Computed values

Calculations on In4Al2P3As3 (space group P3m1) with PET-OMAD-S (machine-learned potential) yield a lowest ω_opt(Γ) (< 0 if imaginary) of 30.32 cm⁻¹.